{"formula": "ZrTiBr₃Cl₃", "sg": "P31m", "case": "neutral missing bromine atom, simulation box of 24 atoms", "xc": "PBE+D3(BJ)", "mean outward shift of the defect site's first shell of neighbours [Å]": 0.305, "largest shift of a host atom [Å]": 0.388}
{"formula": "Cu₄SO", "sg": "P4̄3m", "xc": "GGA-PBE", "formation energy [eV/atom]": -0.25}
{"formula": "TaNbN₂", "case": "slab model of the (101̄0) surface, ~10 Å thick, outermost N replaced by P", "xc": "DFT-LDA", "density of states within about 0.2 eV of the Fermi level [states/eV per atom]": 0.470}
{"formula": "IrCuAl₄", "sg": "I422", "xc": "GGA-PBEsol", "lattice constant a [Å]": 6.028, "lattice constant c [Å]": 4.958}
{"formula": "alpha-Sn", "sg": "Fd-3m", "case": "(111) surface, 3.8 Å film, hydrogen-capped", "xc": "GGA-PBEsol", "distance between the film's outermost nuclei other than H [Å]": 0.833, "shortest distance between two atoms other than H [Å]": 2.796}
{"formula": "Ta₂BP", "sg": "R3̄m", "xc": "GGA-PBE", "density of states within about 0.2 eV of the Fermi level [states/eV per atom]": 0.372, "mean Fermi velocity [10⁵ m/s]": 4.510}
{"formula": "GaAlN2", "sg": "R-3m", "case": "(11-20) surface, 5.9 Å film", "xc": "DFT-LDA", "calculated band gap [eV]": 0.00}
{"formula": "LaNiSi (110) surface", "sg": "I4₁md", "case": "thickness t = 5.8 Å", "xc": "PET-OMat-S (machine-learned potential)", "surface energy [J/m2]": 1.06}